Calculated properties

B3LYP-D4/C-PCM with 12 explicit outer waters predicts that [Hf(C10H12N2O8)(H2O)2] in water (dodecahedral, singlet, ligand bound by 2 amine N and 4 carboxyl O; ligand, in any protonation state: ethylenediaminetetraacetate) has a mean coordination bond length ⟨Hf–O(carboxyl)⟩ of 2.136 Å, a d_av(Hf–N_amine) of 2.490 Å, a d_avg(Hf–OH₂) of 2.242 Å, a number of solute–H···OH₂ hydrogen bonds to the outer waters of 4 and a number of hydrogen bonds accepted from outer-sphere water molecules of 6. B3LYP-D4/C-PCM with 12 explicit outer waters gives the [Hf(C3H2O4)(H2O)6]²⁺ complex in water (square antiprismatic, singlet, ligand bound by 2 carboxyl O; ligand, in any protonation state: malonate) a mean coordination bond length ⟨Hf–O(carboxyl)⟩ of 2.136 Å, a d_avg(Hf–OH₂) of 2.248 Å, a number of solute–H···OH₂ hydrogen bonds to the outer waters of 11 and a number of hydrogen bonds accepted from outer-sphere water molecules of 3. B3LYP-D4/C-PCM with 12 explicit outer waters gives Hf(C2H4NO2)(OH)5²⁻ (aq) (pentagonal bipyramidal, singlet, ligand bound by 1 amine N and 1 carboxyl O; ligand, in any protonation state: glycinate) a mean coordination bond length ⟨Hf–O(carboxyl)⟩ of 2.295 Å, a d_av(Hf–N_amine) of 2.428 Å, a mean Hf–O(hydroxo) distance of 2.131 Å, a number of solute–H···OH₂ hydrogen bonds to the outer waters of 2 and a number of hydrogen bonds accepted from outer-sphere water molecules of 11.